Computed values

compound & space group & case & theory & result \\
\hline
KAuC2 & P4/mmm & (110)-oriented surface, 6.0 Å slab & HSE06 & calculated Eg 3.33 eV \\
CdHgZn2Te3Se & Pm & - & PBEsol+D3(BJ) & mh* (harmonic average over directions) 0.107 m_e \\